Task: estimate the r2SCAN+rVV10 result for a wurtzite Al0.67Sc0.33N(0001) thin-film capacitor with its top and bottom Pt(111) electrodes shorted together (8-cation-layer monodomain film, minority cations ordered in zigzag chains, sharp interfaces, fcc Pt electrodes strained to the film lattice, layer index increasing in the direction of the polarization) (remark: not checked against measurements).
Answer: out-of-plane polar cation–anion displacement δz in cation plane 7 0.51 Å and out-of-plane polar cation–anion displacement δz in cation plane 8 0.56 Å

Q: What does r2SCAN+rVV10 give for a shorted capacitor of tetragonal (P4mm) PbTiO3 (001) between Pt(001) electrodes (13 cation planes thick, ending in PbO, fcc Pt strained to fit the film, abrupt single-domain model, planes counted from the interface that the polarization points away from) (remark: not checked against measurements)?
A: The out-of-plane polar cation–anion displacement δz in cation plane 7 is 0.45 Å, the out-of-plane polar cation–anion displacement δz in cation plane 8 is 0.33 Å, the out-of-plane polar cation–anion displacement δz in cation plane 9 is 0.44 Å, the out-of-plane polar cation–anion displacement δz in cation plane 10 is 0.33 Å, the out-of-plane polar cation–anion displacement δz in cation plane 11 is 0.45 Å and the out-of-plane polar cation–anion displacement δz in cation plane 12 is 0.33 Å.